- AlNbO₄ (#119): SCAN formation energy -3.1 eV/atom
- Al₃AsGaSb₃ (#25): LDA cell volume per atom 27 Å³/atom